- initially bare Cu(111), then modified (added I: 4.6 per nm²), recoil ejection of CuI from the surface, kick along the outward normal to the group CuI as a whole with ligands that it shared with its neighbours, which has 9 Cu-Cu and 2 I-Cu bonds to the surface and whose Cu lies 2.22 Å below the highest atom, 0.66 nm² cell at 0 K: r²SCAN mean length of its Cu-Cu bonds to the surface (before the kick) 2.52 Å, mean length of its I-Cu bonds to the surface (before the kick) 2.66 Å, Cu-I bond length within the group (before the kick) 2.67 Å, total Bader charge of the group (before the kick) -0.22 e, Bader charge of the kicked Cu (before the kick) 0.07 e, mean Bader charge of the Cu bonded to it (before the kick) 0.04 e